Computed values

crystal  space group  experiment  functional  remark  theoretical band gap [eV]
Cs1 Ho1 Te3 Zn1  No. 63  band gap 2.12 eV (orthorhombic, approximate)  HSE06, corrected for spin-orbit coupling  4f levels left out  1.91